Calculated properties

An In atom (bonded to 3 Co of the surface) of reacted InCl3 (split into In (on Co) and 3 × Cl (on Co)) on pristine cobalt (0001) substrate (coverage 1.19 × 10¹⁴ cm⁻²) was studied in PBEsol ΔSCF on r²SCAN+rVV10 geometries (remark: not checked against measurements; other products may be lower), where its XPS chemical shift of In 3d5/2 vs. In bonded to 3 Cl in InCl3(g) (adsorbate-free surface work function added) equals -4.16 eV.

wurtzite GaN co-doped with Sr (8.33% of cation sites) and Hf (8.33% of cation sites) (zero pressure, one Ga40Sr4Hf4N48 SQS) was studied in r²SCAN+rVV10, where its density ρ equals 6.407 g/cm^3, its effective polar-mode frequency perpendicular to the c-axis equals 508 cm^-1 and its effective polar optical phonon frequency parallel to the c axis equals 468 cm^-1.

The ligand transfer F* + AlCl(CH3)2 → CH3* + AlFCl(CH3), which hands CH3 to a top Ga atom (originally bonded to 5 F) on fivefold-coordinated site on GaF3(01-12) (lateral cell area of 2.01 nm²) was studied in r²SCAN+rVV10 (remark: not checked against measurements), where its energy of the most stable bound state found, relative to the separated reactants equals -3.23 eV and its reaction energy from the deepest bound state found to the separated products equals 2.84 eV.

Within rev-vdW-DF2, the transition state for diffusion of N into the Al-terminated θ-CuAl2(001) surface (9.6 at./nm² of adsorbed N (7 per simulation cell), path linking the weakest-bound atom's most stable surface and subsurface (to 2.15 Å depth) sites, others as surface spectators) (remark: the layer reconstructs the surface, and other reconstructions may be lower; a whole plane shifted sideways, so it may depend on the slab's size) is found to have a height of the nitrogen atom over the uppermost atoms of the pristine surface of -0.55 Å, a d(N–N) to the nearest other atom of the adlayer of 2.73 Å and a N Bader charge of -2.09 e.

gaseous TiEt4 (name: tetraethyltitanium) was studied in ωB97X-D3(BJ), where its Hirshfeld partial charge on titanium equals 0.51 e and its Hirshfeld charge q(Et) of each ethyl ligand equals -0.13 e.

Within LAK on r²SCAN geometries, a Ga atom (bonded to 4 O; to 5 O without the defect; 2.92 Å from the defect) at interstitial H (charge +1; as a hydroxyl; nearest metals In at 2.5 Å, In at 2.6 Å, In at 2.8 Å, Ga at 2.9 Å and In at 3.0 Å) in amorphous In-Ga mixed oxide with a molar In-to-Ga ratio of 2:1 (remark: such values missed their lab check; a learned potential made the glass; includes a lasting rearrangement of the glass) is found to have a ⁷¹Ga quadrupolar coupling constant C_Q of -17.5 MHz.

gaseous Rh(MeCp)(CO)2 (name: dicarbonyl(methylcyclopentadienyl)rhodium) was studied in binary-encounter-Bethe (BEB) theory on G0W0 levels//ωB97X-D3(BJ) (remark: not checked against measurements), where its maximum of the total ionization cross section σ_ion(E) for electron collisions equals 27.1 Å² and its electron ionization (EI) cross-section peak energy equals 78 eV.

gaseous CCl2BrI (name: bromodichloroiodomethane) was studied in binary-encounter-Bethe (BEB) theory on G0W0 levels//ωB97X-D3(BJ) (remark: not checked against measurements), where its rate coefficient for ionization by electron impact (Maxwell–Boltzmann distribution, k_BT_e = 2 eV) equals 5.7e-16 m³/s, its rate coefficient for ionization by electron impact (Maxwell–Boltzmann distribution, k_BT_e = 3 eV) equals 4.7e-15 m³/s, its rate coefficient for ionization by electron impact (Maxwell–Boltzmann distribution, k_BT_e = 5 eV) equals 2.9e-14 m³/s and its rate coefficient for ionization by electron impact (Maxwell–Boltzmann distribution, k_BT_e = 10 eV) equals 1.4e-13 m³/s.

A carbon–carbon defect pair (C_Al–C_Al) in alpha-Al2O3 (#167) (charge +4, Ci symmetry, local vibrational mode: the 6th highest of 6, mostly of atoms other than the defect's C and C) was studied in DFT (r2SCAN) (remark: its lab check passed, but had no case like this), where its harmonic frequency ω equals 1033 cm^-1 and its harmonic frequency with both ¹²C atoms of the defect replaced by ¹³C equals 1032 cm^-1.

bulk ZnTe (F-43m) in which 3.12% of the tellurium sites are occupied by phosphorus (impurity density 5.6×10²⁰ cm⁻³) (neutral dopants in a periodic supercell, undoped r2SCAN+rVV10 lattice parameters) was studied in DFT (r2SCAN) (remark: not checked against measurements), where its average relative change in lattice parameter for an unconstrained cell equals -0.386 %, its ratio of linear lattice strain to dopant concentration, ε/N equals -6.94 Å³ and its calculated shift in band-gap energy when only the dopants' lattice strain is included equals 0.059 eV.

Within r²SCAN molecular dynamics, one impact of a neutral 25 eV Br atom on fluorinated (-111) surface of monoclinic HfO2 with 18.3 fluorine atoms per square nanometer (normal incidence, impact parameters 1.14 Å to F (1.0 Å above the surface) and 1.30 Å to Hf (0.5 Å below), slab at 0 K, depth measured from the topmost host atom, positive inward) (remark: one trajectory, not a mean) is found to have a potential energy change at 1.2 fs of -0.05 eV, a potential energy change at 9.3 fs of -0.06 eV, a potential energy change at 17.4 fs of 0.27 eV, a potential energy change at 25.6 fs of 2.42 eV, a potential energy change at 34.7 fs of 4.01 eV and a potential energy change at 45.1 fs of 9.50 eV.

the reaction HfCpCl3* + SiH3* → HfCpCl2* + SiH3Cl* on Si-terminated HfSi(210) (axes b < c < a) was studied in optB88-vdW//rev-vdW-DF2 (remark: this method puts whole depositions too far uphill), where its reaction energy with each species adsorbed separately equals 0.14 eV.

Zinc-site antimony (Sb_Zn) in ZnInGaO4 (#160) (ordered approximant, q = +2 defect with 1 unpaired e⁻) was studied in HSE06 (partly with r²SCAN force constants) + T-matrix (remark: not checked against measurements; the defect's scattering is probably a little low; a charged defect's resonance can depend on the cell's size; leaves out scattering by the defect's spin or reorientation; the real, disordered material conducts heat much less well), where its f_res,min from the phonon scattering phase shifts, sharp or broad resonance equals 1.5 THz.

Within hybrid DFT (HSE06), a nitrogen–sulfur defect pair (N_O–S_O) in wurtzite ZnO (#186) (charge 0, spin 1/2, about Cs symmetry, nucleus: Zn with 1 N at 1.97 Å and 3 O at 2.00 Å, 1.97 Å from the atom with the most spin) is found to have a zinc-67 nuclear quadrupole coupling constant (NQCC) of -10.4 MHz, an EFG asymmetry parameter η of 0.70, a spin density integrated over the atom's Voronoi cell of 0.011 electrons, a net s-electron spin within the atom's projector augmented-wave sphere of -0.003 electrons, a net p-electron spin within the atom's projector augmented-wave sphere of 0.001 electrons and an atomic d spin population ρd (PAW sphere) of 0.014 electrons.

Within DFT (r2SCAN), (101) cleavage of Ti2N (#136) (anti-rutile-type structure) (remark: this method missed its lab check; r2SCAN probably overstates the clean faces' magnetism; leaves out plastic flow and lattice trapping) is found to have a Griffith K_Ic for the least tough crack-front direction of 1.37 MPa m^0.5 and a mode I critical stress intensity factor from the Griffith criterion, maximized over crack-front directions of 1.38 MPa m^0.5.

Within r²SCAN+rVV10, the band of the bend of OH bonded to Si (the lower in wavenumber of 2 such; 2 modes per cell) at the reacting site after the step O-H* + SiMe3(OMe) → O-SiMe2(OMe)* + CH4 on a-SiO2 terminated by OH at an areal density of 4.1 nm⁻² (lateral cell size 1.5 nm²) (remark: such values missed their lab check in r2SCAN+rVV10; one small patch, and a learned potential made the glass; the product may have lower forms) is found to have an ω_harm (intensity-weighted mean) of 1090 cm^-1.